Computed values

Calculations on Mo8Cr (I4/mmm) ((001) biaxial strain, ε = -2%) with r2SCAN yield an a-axis lattice constant of 9.169 Å, a c-axis length of 3.166 Å, a mass density of 10.23 g/cm³, a mean NN distance of 2.655 Å, a distance from molybdenum to the closest atom in its first coordination shell of 2.646 Å and a maximum first-shell bond length around molybdenum of 3.166 Å.